{"compound": "Cu2AgC3N3S3", "space_group": "Cm, No. 8", "method": "HSE", "average distance from Cu to the nearest atom [Å]": 1.932, "average distance from Ag to the nearest atom [Å]": 2.212}